## gaseous ZnMe(Me-amd), name: (N,N'-dimethylacetamidinato)(methyl)zinc
ωB97X-D3(BJ) results
E_ZPE: 4.545 eV

## gaseous Ru(PhEt)(C4H6)⁺, doublet, cation of: (butadiene)(ethylbenzene)ruthenium
ωB97X-D3(BJ) results
E_ZPE: 6.809 eV

## gaseous AsH2(vinyl), name: vinylarsine
ωB97X-D3(BJ) results
E_ZPE: 1.594 eV
ω_min (harmonic): 132 cm^-1
highest vibrational frequency in the harmonic approximation: 3230 cm^-1

## gaseous AlCl2(OMe), name: dichloro(methoxo)aluminium
ωB97X-D3(BJ) results
E_ZPE: 1.250 eV
ω_min (harmonic): 77 cm^-1
highest vibrational frequency in the harmonic approximation: 3122 cm^-1

## gaseous Mo(EtCp)2H2⁺, doublet, cation of: bis(ethylcyclopentadienyl)dihydridomolybdenum
ωB97X-D3(BJ) results
E_ZPE: 8.224 eV

## gaseous AlMe3(NCMe)⁺, doublet, cation of: (acetonitrile)trimethylaluminium
ωB97X-D3(BJ) results
E_ZPE: 4.154 eV

## gaseous Fe(CO)4⁺, doublet, cation of: tetracarbonyliron
ωB97X-D3(BJ) results
remark: a ground state's spin is unsure
E_ZPE: 0.907 eV

## gaseous CuCp(thf)⁺, doublet, cation of: (cyclopentadienyl)(tetrahydrofuran)copper
ωB97X-D3(BJ) results
E_ZPE: 5.500 eV

## gaseous SnF3(OH)⁺, doublet, cation of: trifluoro(hydroxo)tin
ωB97X-D3(BJ) results
E_ZPE: 0.470 eV
ω_min (harmonic): 87 cm^-1
highest vibrational frequency in the harmonic approximation: 3565 cm^-1

## gaseous FeBr2(CO)2⁻, quartet, anion of: dibromodicarbonyliron
ωB97X-D3(BJ) results
E_ZPE: 0.433 eV
ω_min (harmonic): 40 cm^-1
highest vibrational frequency in the harmonic approximation: 2130 cm^-1

## gaseous TiCl2Br⁻, triplet, anion of: bromodichlorotitanium
ωB97X-D3(BJ) results
E_ZPE: 0.074 eV

## gaseous ZrF(OH), name: fluoro(hydroxo)zirconium
ωB97X-D3(BJ) results
remark: a ground state's spin is unsure
E_ZPE: 0.384 eV

## gaseous BeH2, name: beryllium dihydride
ωB97X-D3(BJ) results
E_ZPE: 0.353 eV

## gaseous Al(OiPr)2, name: diisopropoxoaluminium
ωB97X-D3(BJ) results
E_ZPE: 5.391 eV

## gaseous SiOF⁺, singlet, cation of: fluorooxosilicon
ωB97X-D3(BJ) results
E_ZPE: 0.176 eV

## gaseous Fe(dmbd)(CO)2, name: dicarbonyl(2,3-dimethylbutadiene)iron
ωB97X-D3(BJ) results
remark: a ground state's spin is unsure
E_ZPE: 4.360 eV